Relaxed structures from a DFT study of Al on Ir's site at the 1/2⟨110⟩ 60° dislocation in Ir (Fm-3m)

They can include metastable forms and reference structures, such as a clean host or a free molecule. Learned potentials proposed many of the starting structures, and made any amorphous part.

The defect in the dipole's cell (AlIr629), relaxed in PBEsol with the first 417 atoms held:
630
Lattice="41.2196 0 -0.6772 1.2199 26.5685 0.7014 0 0 8.1259" pbc="T T T"
Ir 34.02 0.874 -0.262
Ir 29.19 1.041 -0.292
Ir 24.336 1.26 -0.314
Ir 38.848 0.854 -0.192
Ir 35.643 3.057 -0.193
Ir 30.854 3.17 -0.224
Ir 26.027 3.374 -0.24
Ir 32.51 5.323 -0.163
Ir 27.737 5.492 -0.171
Ir 22.82 5.698 -0.175
Ir 40.429 3.069 -0.131
Ir 37.247 5.254 -0.142
Ir 24.94 7.872 -0.109
Ir 20.484 8.04 -0.073
Ir 26.536 10.019 -0.053
Ir 16.011 7.983 0.024
Ir 21.998 10.23 -0.01
Ir 23.564 12.403 0.025
Ir 17.475 10.246 0.074
Ir 19.005 12.484 0.07
Ir 15.953 14.682 0.139
Ir 20.551 14.695 0.09
Ir 22.118 16.889 0.12
Ir 12.946 10.178 0.213
Ir 14.444 12.432 0.158
Ir 11.351 14.57 0.23
Ir 23.715 19.074 0.159
Ir 25.382 21.24 0.206
Ir 11.497 7.925 0.259
Ir 9.859 12.287 0.304
Ir 27.056 23.379 0.269
Ir 28.732 25.497 0.338
Ir 23.893 25.694 0.313
Ir 8.376 9.992 0.387
Ir 5.27 12.09 0.448
Ir 6.76 14.384 0.36
Ir 2.274 7.549 0.544
Ir 6.922 7.704 0.468
Ir 3.773 9.811 0.503
Ir 2.463 0.949 0.604
Ir 3.997 3.19 0.607
Ir 0.762 5.301 0.563
Ir 5.506 5.436 0.586
Ir 7.292 1.122 0.678
Ir 8.803 3.365 0.669
Ir 10.305 5.602 0.677
Ir 12.145 1.304 0.775
Ir 17.028 1.386 0.948
Ir 13.699 3.519 0.879
Ir 21.9 1.357 1.022
Ir 18.641 3.585 1.041
Ir 36.431 0.846 1.119
Ir 31.609 0.943 1.074
Ir 26.766 1.15 1.052
Ir 33.252 3.097 1.143
Ir 28.447 3.265 1.122
Ir 23.597 3.489 1.104
Ir 15.245 5.711 1.092
Ir 38.034 3.048 1.187
Ir 34.88 5.274 1.2
Ir 39.614 5.263 1.228
Ir 30.131 5.398 1.186
Ir 25.317 5.599 1.183
Ir 20.22 5.746 1.175
Ir 27.206 7.746 1.238
Ir 18.258 8.008 1.315
Ir 22.705 7.995 1.259
Ir 24.265 10.141 1.319
Ir 2.131 25.277 1.271
Ir 19.733 10.259 1.379
Ir 21.284 12.469 1.398
Ir 22.851 14.649 1.43
Ir 5.482 23.209 1.39
Ir 6.988 25.452 1.382
Ir 13.752 7.978 1.495
Ir 15.216 10.219 1.49
Ir 16.726 12.467 1.462
Ir 13.652 14.636 1.533
Ir 18.251 14.704 1.465
Ir 24.428 16.827 1.468
Ir 15.171 16.891 1.512
Ir 19.802 16.921 1.481
Ir 12.038 19.034 1.535
Ir 16.707 19.131 1.51
Ir 21.382 19.122 1.511
Ir 8.789 21.141 1.481
Ir 13.537 21.285 1.504
Ir 18.272 21.353 1.531
Ir 10.291 23.387 1.456
Ir 15.081 23.522 1.514
Ir 11.82 25.629 1.454
Ir 12.154 12.372 1.579
Ir 9.054 14.484 1.645
Ir 10.546 16.768 1.584
Ir 7.398 18.868 1.626
Ir 23.007 21.306 1.554
Ir 24.653 23.467 1.613
Ir 19.867 23.557 1.579
Ir 16.652 25.742 1.564
Ir 21.483 25.749 1.647
Ir 9.222 7.81 1.74
Ir 10.664 10.097 1.656
Ir 7.565 12.187 1.735
Ir 5.95 16.577 1.71
Ir 26.309 25.604 1.682
Ir 6.079 9.893 1.807
Ir 0.049 0.886 1.904
Ir 1.602 3.119 1.934
Ir 3.131 5.362 1.928
Ir 4.603 7.618 1.871
Ir 4.875 1.031 1.997
Ir 6.399 3.274 1.99
Ir 7.892 5.521 1.958
Ir 9.719 1.218 2.072
Ir 11.224 3.461 2.081
Ir 14.583 1.353 2.225
Ir 19.468 1.397 2.347
Ir 16.165 3.555 2.34
Ir 12.782 5.647 2.277
Ir 34.02 0.874 2.447
Ir 29.19 1.041 2.416
Ir 24.336 1.26 2.395
Ir 21.138 3.581 2.435
Ir 38.848 0.854 2.517
Ir 35.643 3.057 2.515
Ir 30.854 3.17 2.485
Ir 26.027 3.374 2.469
Ir 32.51 5.323 2.546
Ir 27.737 5.492 2.538
Ir 17.706 5.741 2.507
Ir 22.82 5.698 2.534
Ir 40.429 3.069 2.577
Ir 37.247 5.254 2.567
Ir 24.94 7.872 2.6
Ir 20.484 8.04 2.636
Ir 16.011 7.983 2.732
Ir 26.536 10.019 2.656
Ir 21.998 10.23 2.698
Ir 23.564 12.403 2.733
Ir 4.559 25.355 2.693
Ir 17.475 10.246 2.783
Ir 19.005 12.484 2.778
Ir 15.953 14.682 2.848
Ir 20.551 14.695 2.799
Ir 17.486 16.921 2.847
Ir 22.118 16.889 2.828
Ir 6.395 21.055 2.807
Ir 11.166 21.22 2.848
Ir 7.888 23.301 2.78
Ir 12.688 23.464 2.837
Ir 9.407 25.544 2.772
Ir 12.946 10.178 2.922
Ir 14.444 12.432 2.867
Ir 11.351 14.57 2.938
Ir 12.857 16.839 2.896
Ir 9.711 18.96 2.923
Ir 14.371 19.093 2.871
Ir 19.045 19.142 2.863
Ir 23.715 19.074 2.867
Ir 25.382 21.24 2.915
Ir 15.905 21.333 2.87
Ir 20.639 21.343 2.898
Ir 17.475 23.554 2.904
Ir 14.233 25.7 2.857
Ir 11.497 7.925 2.968
Ir 9.859 12.287 3.013
Ir 8.244 16.68 2.993
Ir 27.056 23.379 2.977
Ir 22.258 23.529 2.953
Ir 28.732 25.497 3.046
Ir 23.893 25.694 3.022
Ir 19.07 25.762 2.969
Ir 8.376 9.992 3.096
Ir 6.76 14.384 3.069
Ir 6.922 7.704 3.177
Ir 3.773 9.811 3.212
Ir 5.27 12.09 3.156
Ir 2.463 0.949 3.312
Ir 3.997 3.19 3.316
Ir 0.762 5.301 3.272
Ir 5.506 5.436 3.295
Ir 2.274 7.549 3.253
Ir 7.292 1.122 3.386
Ir 8.803 3.365 3.377
Ir 10.305 5.602 3.386
Ir 12.145 1.304 3.484
Ir 13.699 3.519 3.587
Ir 17.028 1.386 3.657
Ir 21.9 1.357 3.731
Ir 18.641 3.585 3.749
Ir 36.431 0.846 3.828
Ir 31.609 0.943 3.783
Ir 26.766 1.15 3.761
Ir 28.447 3.265 3.831
Ir 23.597 3.489 3.813
Ir 15.245 5.711 3.801
Ir 38.034 3.048 3.895
Ir 33.252 3.097 3.852
Ir 34.88 5.274 3.908
Ir 39.614 5.263 3.937
Ir 30.131 5.398 3.894
Ir 25.317 5.599 3.892
Ir 20.22 5.746 3.883
Ir 27.206 7.746 3.947
Ir 18.258 8.008 4.023
Ir 22.705 7.995 3.968
Ir 24.265 10.141 4.028
Ir 2.131 25.277 3.98
Ir 19.733 10.259 4.088
Ir 21.284 12.469 4.106
Ir 22.851 14.649 4.139
Ir 5.482 23.209 4.098
Ir 6.988 25.452 4.091
Ir 13.752 7.978 4.203
Ir 15.216 10.219 4.199
Ir 16.726 12.467 4.17
Ir 13.652 14.636 4.241
Ir 18.251 14.704 4.174
Ir 24.428 16.827 4.177
Ir 15.171 16.891 4.221
Ir 19.802 16.921 4.19
Ir 12.038 19.034 4.244
Ir 16.707 19.132 4.218
Ir 21.382 19.122 4.219
Ir 8.789 21.141 4.19
Ir 13.537 21.285 4.213
Ir 18.272 21.353 4.239
Ir 10.291 23.387 4.164
Ir 15.081 23.522 4.222
Ir 11.82 25.629 4.163
Ir 12.154 12.372 4.288
Ir 10.546 16.768 4.292
Ir 7.398 18.868 4.335
Ir 23.007 21.306 4.263
Ir 24.653 23.467 4.322
Ir 19.867 23.557 4.287
Ir 16.652 25.742 4.273
Ir 9.222 7.81 4.449
Ir 10.664 10.097 4.365
Ir 7.565 12.187 4.444
Ir 9.054 14.484 4.353
Ir 5.95 16.577 4.419
Ir 26.309 25.604 4.39
Ir 21.483 25.749 4.355
Ir 6.079 9.893 4.516
Ir 0.049 0.886 4.613
Ir 1.602 3.119 4.642
Ir 3.131 5.362 4.637
Ir 4.603 7.618 4.579
Ir 4.875 1.031 4.705
Ir 6.399 3.274 4.699
Ir 7.892 5.521 4.667
Ir 9.719 1.218 4.78
Ir 11.224 3.461 4.79
Ir 14.583 1.353 4.933
Ir 16.165 3.555 5.048
Ir 12.782 5.647 4.985
Ir 29.19 1.041 5.125
Ir 24.336 1.26 5.103
Ir 19.468 1.397 5.056
Ir 21.138 3.581 5.144
Ir 34.02 0.874 5.156
Ir 38.848 0.854 5.226
Ir 35.643 3.057 5.224
Ir 30.854 3.17 5.194
Ir 26.027 3.374 5.178
Ir 27.737 5.492 5.246
Ir 17.706 5.741 5.216
Ir 22.82 5.698 5.243
Ir 40.429 3.069 5.286
Ir 32.51 5.323 5.254
Ir 37.247 5.254 5.275
Ir 24.94 7.872 5.308
Ir 20.484 8.04 5.344
Ir 16.011 7.983 5.441
Ir 26.536 10.019 5.365
Ir 21.998 10.23 5.407
Ir 23.564 12.403 5.442
Ir 4.559 25.355 5.402
Ir 17.475 10.246 5.492
Ir 19.005 12.484 5.487
Ir 20.551 14.695 5.508
Ir 22.118 16.889 5.537
Ir 6.395 21.055 5.516
Ir 7.888 23.301 5.489
Ir 12.688 23.464 5.546
Ir 9.407 25.544 5.481
Ir 12.946 10.178 5.63
Ir 14.444 12.432 5.576
Ir 11.351 14.57 5.647
Ir 15.953 14.682 5.556
Ir 12.857 16.839 5.605
Ir 17.486 16.921 5.556
Ir 9.711 18.96 5.631
Ir 14.371 19.093 5.58
Ir 19.045 19.142 5.572
Ir 23.715 19.074 5.576
Ir 11.166 21.22 5.557
Ir 25.382 21.24 5.623
Ir 15.905 21.333 5.579
Ir 20.639 21.343 5.607
Ir 17.475 23.554 5.613
Ir 14.233 25.7 5.565
Ir 11.497 7.925 5.676
Ir 9.859 12.287 5.722
Ir 8.244 16.68 5.702
Ir 27.056 23.379 5.686
Ir 22.258 23.529 5.662
Ir 23.893 25.694 5.73
Ir 19.07 25.762 5.678
Ir 8.376 9.992 5.804
Ir 6.76 14.384 5.778
Ir 28.732 25.497 5.755
Ir 6.922 7.704 5.885
Ir 3.773 9.811 5.921
Ir 5.27 12.09 5.865
Ir 2.463 0.949 6.021
Ir 3.997 3.19 6.024
Ir 0.762 5.301 5.981
Ir 5.506 5.436 6.003
Ir 2.274 7.549 5.961
Ir 7.292 1.122 6.095
Ir 8.803 3.365 6.086
Ir 10.305 5.602 6.094
Ir 12.145 1.304 6.192
Ir 13.699 3.519 6.296
Ir 17.028 1.386 6.366
Ir 21.9 1.357 6.439
Ir 36.431 0.846 6.537
Ir 31.609 0.943 6.492
Ir 26.766 1.15 6.47
Ir 28.447 3.265 6.539
Ir 23.597 3.489 6.521
Ir 18.641 3.585 6.458
Ir 15.245 5.711 6.509
Ir 38.034 3.048 6.604
Ir 33.252 3.097 6.561
Ir 34.88 5.274 6.617
Ir 39.614 5.263 6.645
Ir 30.131 5.398 6.603
Ir 25.317 5.599 6.6
Ir 20.22 5.746 6.592
Ir 27.206 7.746 6.655
Ir 18.258 8.008 6.732
Ir 22.705 7.995 6.677
Ir 24.265 10.141 6.737
Ir 2.131 25.277 6.689
Ir 19.733 10.259 6.796
Ir 21.284 12.469 6.815
Ir 22.851 14.649 6.848
Ir 5.482 23.209 6.807
Ir 6.988 25.452 6.799
Ir 13.752 7.978 6.912
Ir 15.216 10.219 6.908
Ir 16.726 12.467 6.879
Ir 18.251 14.704 6.882
Ir 24.428 16.827 6.886
Ir 15.171 16.891 6.929
Ir 19.802 16.921 6.899
Ir 16.707 19.132 6.927
Ir 21.382 19.122 6.928
Ir 8.789 21.141 6.899
Ir 13.537 21.285 6.922
Ir 18.272 21.353 6.948
Ir 10.291 23.387 6.873
Ir 15.081 23.522 6.931
Ir 11.82 25.629 6.871
Ir 12.154 12.372 6.997
Ir 13.652 14.636 6.95
Ir 10.546 16.768 7.001
Ir 7.398 18.868 7.043
Ir 12.038 19.034 6.952
Ir 23.007 21.306 6.971
Ir 24.653 23.467 7.03
Ir 19.867 23.557 6.996
Ir 16.652 25.742 6.982
Ir 10.664 10.097 7.074
Ir 9.054 14.484 7.062
Ir 5.95 16.577 7.128
Ir 26.309 25.604 7.099
Ir 21.483 25.749 7.064
Ir 9.222 7.81 7.158
Ir 6.079 9.893 7.224
Ir 7.565 12.187 7.153
Ir 0.049 0.886 7.322
Ir 3.131 5.362 7.346
Ir 4.603 7.618 7.288
Ir 4.875 1.031 7.414
Ir 1.602 3.119 7.351
Ir 6.399 3.274 7.407
Ir 7.892 5.521 7.376
Ir 9.719 1.218 7.489
Ir 11.224 3.461 7.498
Ir 14.583 1.353 7.642
Ir 12.782 5.647 7.694
Ir 19.468 1.397 7.765
Ir 16.165 3.555 7.757
Ir 21.138 3.581 7.852
Ir 17.706 5.741 7.925
Ir 4.559 25.355 8.11
Ir 6.395 21.055 8.225
Ir 7.888 23.301 8.198
Ir 9.407 25.544 8.19
Ir 12.857 16.839 8.313
Ir 17.486 16.921 8.265
Ir 9.711 18.96 8.34
Ir 14.371 19.093 8.289
Ir 19.045 19.142 8.28
Ir 11.166 21.22 8.266
Ir 15.905 21.333 8.287
Ir 20.639 21.343 8.316
Ir 12.688 23.464 8.254
Ir 17.475 23.554 8.321
Ir 14.233 25.7 8.274
Ir 8.244 16.68 8.411
Ir 22.258 23.529 8.371
Ir 19.07 25.762 8.387
Ir 34.148 7.5 -0.119
Ir 38.822 7.468 -0.116
Ir 29.503 7.642 -0.119
Ir 35.733 9.697 -0.086
Ir 40.366 9.703 -0.112
Ir 31.117 9.815 -0.073
Ir 37.289 11.904 -0.065
Ir 38.815 14.139 -0.055
Ir 40.332 16.382 -0.075
Ir 41.8 18.627 -0.056
Ir 32.69 11.975 -0.034
Ir 28.118 12.182 -0.007
Ir 34.27 14.159 0.001
Ir 29.711 14.35 0.036
Al 35.82 16.354 0.028
Ir 25.146 14.571 0.064
Ir 31.29 16.505 0.081
Ir 26.728 16.74 0.107
Ir 32.863 18.641 0.14
Ir 37.307 18.582 0.09
Ir 28.341 18.902 0.158
Ir 35.241 20.871 0.216
Ir 30.18 21.047 0.211
Ir 40.236 20.885 0.266
Ir 36.836 23.019 0.341
Ir 31.899 23.156 0.287
Ir 3.661 16.478 0.446
Ir 38.465 25.215 0.426
Ir 33.595 25.281 0.365
Ir 2.169 14.212 0.515
Ir 41.78 23.074 0.462
Ir 0.669 11.954 0.552
Ir 36.483 7.469 1.238
Ir 41.158 7.497 1.234
Ir 31.818 7.557 1.234
Ir 33.421 9.734 1.277
Ir 38.051 9.68 1.257
Ir 28.818 9.904 1.288
Ir 34.993 11.926 1.306
Ir 39.587 11.917 1.264
Ir 30.4 12.073 1.335
Ir 36.539 14.135 1.322
Ir 41.098 14.163 1.254
Ir 38.056 16.356 1.32
Ir 3.974 20.985 1.346
Ir 25.841 12.299 1.363
Ir 31.988 14.239 1.373
Ir 27.431 14.465 1.405
Ir 33.569 16.404 1.406
Ir 39.546 18.623 1.397
Ir 29.012 16.631 1.451
Ir 35.076 18.59 1.483
Ir 30.618 18.783 1.507
Ir 26.037 19 1.514
Ir 32.647 20.934 1.567
Ir 37.775 20.858 1.587
Ir 27.771 21.151 1.565
Ir 29.472 23.273 1.631
Ir 39.318 23.041 1.738
Ir 34.342 23.052 1.659
Ir 36.028 25.219 1.744
Ir 31.161 25.385 1.704
Ir 4.464 14.287 1.794
Ir 40.91 25.242 1.844
Ir 1.461 9.747 1.895
Ir 2.971 12.012 1.859
Ir 1.383 16.412 1.884
Ir 2.837 18.655 1.852
Ir 1.476 20.937 2.419
Ir 34.148 7.499 2.59
Ir 38.821 7.469 2.594
Ir 29.502 7.641 2.589
Ir 35.732 9.69 2.622
Ir 40.367 9.702 2.596
Ir 31.114 9.809 2.637
Ir 37.293 11.895 2.643
Ir 40.337 16.379 2.629
Ir 32.694 11.984 2.674
Ir 28.118 12.181 2.702
Ir 38.815 14.138 2.655
Ir 34.268 14.164 2.708
Ir 29.709 14.347 2.743
Ir 35.818 16.355 2.724
Ir 41.804 18.632 2.651
Ir 3.046 23.114 2.667
Ir 25.146 14.571 2.773
Ir 31.283 16.508 2.791
Ir 26.73 16.74 2.818
Ir 37.302 18.57 2.787
Ir 32.855 18.644 2.856
Ir 28.34 18.903 2.867
Ir 35.239 20.887 2.934
Ir 30.18 21.047 2.92
Ir 40.235 20.88 2.978
Ir 31.899 23.157 2.996
Ir 5.105 18.754 3.079
Ir 36.84 23.024 3.05
Ir 38.465 25.216 3.134
Ir 33.595 25.281 3.073
Ir 2.17 14.212 3.224
Ir 3.66 16.477 3.156
Ir 41.776 23.073 3.171
Ir 0.67 11.953 3.26
Ir 36.484 7.468 3.946
Ir 41.159 7.497 3.943
Ir 31.818 7.558 3.943
Ir 33.421 9.737 3.984
Ir 38.048 9.693 3.966
Ir 28.818 9.905 3.998
Ir 34.994 11.928 4.016
Ir 39.593 11.916 3.971
Ir 30.402 12.074 4.043
Ir 36.544 14.13 4.041
Ir 41.101 14.157 3.961
Ir 38.075 16.354 4.046
Ir 25.841 12.3 4.071
Ir 31.987 14.242 4.084
Ir 27.431 14.467 4.114
Ir 33.558 16.409 4.122
Ir 39.543 18.612 4.104
Ir 3.973 20.983 4.056
Ir 29.028 16.629 4.16
Ir 35.081 18.58 4.184
Ir 30.615 18.787 4.218
Ir 26.037 19.001 4.223
Ir 32.653 20.94 4.275
Ir 37.765 20.853 4.291
Ir 27.772 21.152 4.273
Ir 29.472 23.273 4.34
Ir 39.314 23.041 4.447
Ir 34.351 23.05 4.366
Ir 31.16 25.385 4.412
Ir 4.464 14.287 4.503
Ir 36.028 25.219 4.453
Ir 1.461 9.748 4.603
Ir 2.971 12.011 4.568
Ir 1.368 16.412 4.596
Ir 2.838 18.651 4.558
Ir 40.906 25.241 4.553
Ir 1.477 20.937 5.125
Ir 34.148 7.499 5.299
Ir 38.821 7.471 5.299
Ir 29.502 7.641 5.297
Ir 35.732 9.691 5.332
Ir 40.367 9.703 5.305
Ir 31.114 9.809 5.344
Ir 37.294 11.892 5.345
Ir 40.341 16.378 5.339
Ir 32.694 11.985 5.387
Ir 28.117 12.181 5.41
Ir 38.82 14.136 5.359
Ir 34.268 14.165 5.423
Ir 41.801 18.633 5.364
Ir 3.047 23.114 5.376
Ir 29.708 14.347 5.455
Ir 25.146 14.571 5.481
Ir 35.821 16.356 5.455
Ir 31.286 16.509 5.503
Ir 26.73 16.74 5.523
Ir 37.299 18.577 5.518
Ir 32.864 18.642 5.555
Ir 28.339 18.902 5.576
Ir 35.217 20.882 5.642
Ir 30.181 21.047 5.629
Ir 40.235 20.883 5.685
Ir 31.899 23.156 5.703
Ir 5.104 18.754 5.788
Ir 36.833 23.019 5.756
Ir 38.46 25.213 5.844
Ir 33.595 25.281 5.783
Ir 2.17 14.211 5.933
Ir 3.659 16.476 5.86
Ir 41.779 23.073 5.879
Ir 0.67 11.953 5.971
Ir 36.483 7.469 6.655
Ir 41.158 7.497 6.652
Ir 31.818 7.557 6.651
Ir 33.421 9.734 6.691
Ir 38.051 9.68 6.677
Ir 28.818 9.904 6.707
Ir 34.993 11.926 6.725
Ir 39.588 11.916 6.682
Ir 36.546 14.116 6.742
Ir 41.098 14.163 6.671
Ir 30.399 12.073 6.75
Ir 25.841 12.299 6.78
Ir 31.988 14.239 6.794
Ir 27.431 14.465 6.823
Ir 33.574 16.402 6.848
Ir 38.062 16.356 6.763
Ir 39.544 18.62 6.813
Ir 3.974 20.984 6.764
Ir 29.012 16.631 6.87
Ir 35.09 18.568 6.914
Ir 30.62 18.781 6.923
Ir 26.036 19 6.931
Ir 32.649 20.934 6.983
Ir 37.769 20.864 6.996
Ir 27.771 21.152 6.982
Ir 29.473 23.273 7.048
Ir 34.341 23.052 7.079
Ir 31.16 25.385 7.121
Ir 4.463 14.288 7.211
Ir 39.319 23.043 7.156
Ir 36.026 25.218 7.162
Ir 1.461 9.747 7.312
Ir 2.971 12.012 7.277
Ir 1.383 16.412 7.304
Ir 2.837 18.653 7.267
Ir 40.909 25.242 7.261
Ir 1.477 20.936 7.835
Ir 3.047 23.114 8.084
Ir 5.104 18.754 8.496
